Calculated properties

hexagonal Ti4HfSiN2 (space group P-6m2) | r²SCAN+SOC | atomic volume: 13.5 Å³/atom
CaCuO2 (space group P4/mmm) | LAK | atomic volume: 12.1 Å³/atom